Q: What does DFT (r2SCAN) give for Rb2TiO3 (Cmcm)?
A: The computed energy gap is 4.03 eV.